We ran DFT (r2SCAN) on an O atom (bonded to 2 In and 1 Zn; 2.89 Å from the defect) at an O vacancy (charge +2; the missing O was bonded to 1 In, 1 Ga and 2 Zn; nearest metals Zn at 1.9 Å, Ga at 2.1 Å, Zn at 2.5 Å, In at 3.0 Å and Ga at 3.1 Å) in glassy InGaZnO4 (remark: such values missed their lab check; a learned potential made the glass) and found that its ¹⁷O NMR quadrupolar coupling parameter C_Q is 4.86 MHz and its EFG asymmetry parameter η is 0.89.